First-principles data

Within HSE06, B₂Na₂Se₇ [P1̄] is found to have a theoretical max. energy gap near E_F of 2.552 eV and a theoretical E_gap (HOMO-LUMO) of 2.552 eV. Within HSE06, a neutral Mg-on-Ga antisite in Co₃GaMg₂ [R3̄m] (supercell of 24 atoms) is found to have a density of electronic states g(E) within roughly 0.4 eV on either side of the Fermi level of 0.257 states/eV per atom, a spin polarization near E_F of 15.91 %, a cell spin magnetic moment of 22.24 μ_B and a maximum local spin moment of 1.962 μ_B. Within r²SCAN, a (112̄0)-cut slab of LaSi₂SrZn₂ (≈8-Å-thick layer with the outermost La substituted by Ce, indices in the ordered crystal's lattice basis) (remark: doubtful: the cells may be in different spin or electronic states, so their differences needn't come from the stated change) is found to have a density of electronic states g(E) within roughly 0.2 eV on either side of the Fermi level of 0.526 states/eV per atom. Within rVV10, GeS₄Si [P2₁] (remark: doubtful) is found to have a harmonic average of the effective mass of holes over crystal directions of 1.530 m0.